First-principles data

r²SCAN gives potassium strontium orthovanadate (KSrVO4) [P212121] an enthalpy of formation of -2.88 eV atom⁻¹. r²SCAN predicts that NaMn(SeO4)2 [C2/m] has an enthalpy of formation of -1.18 eV atom⁻¹. r²SCAN predicts that ilmenite-type zinc tin trioxide [R-3] has an enthalpy of formation of -1.72 eV atom⁻¹. r2SCANh gives Ag8F48RhV7 [R-3] an enthalpy of formation of -2.45 eV atom⁻¹. r²SCAN predicts that Ho2InSe [P4/nmm] has an enthalpy of formation of -1.15 eV atom⁻¹. r2SCAN+U gives TiNb3O6 [R-3] an enthalpy of formation of -2.84 eV atom⁻¹. r²SCAN gives Hf2N3Sm [I4/mmm] an enthalpy of formation of -1.74 eV atom⁻¹. LDA gives Sc8ZrN6 [R-3] an enthalpy of formation of -1.88 eV atom⁻¹. r²SCAN gives Cu2GeMgSe4 [I-42m] an enthalpy of formation of -0.58 eV atom⁻¹. r²SCAN predicts that Ba4F6O [P42/nmc] has an enthalpy of formation of -3.90 eV atom⁻¹. r²SCAN gives C4NiTi6 [Cmcm] an enthalpy of formation of -0.85 eV atom⁻¹. r²SCAN gives As4Sc8Se3 [C2/m] an enthalpy of formation of -1.58 eV atom⁻¹. r2SCAN+rVV10 gives K3O8V3 [P-3m1] an enthalpy of formation of -2.59 eV atom⁻¹. r2SCAN+rVV10 gives pyrite-type Ir3Te8 [R-3] an enthalpy of formation of -0.30 eV atom⁻¹. r2SCAN+rVV10 predicts that CuPPtS2 [Cmc21] has an enthalpy of formation of -0.56 eV atom⁻¹. r²SCAN predicts that HgMg2S3 [Fdd2] has an enthalpy of formation of -1.16 eV atom⁻¹.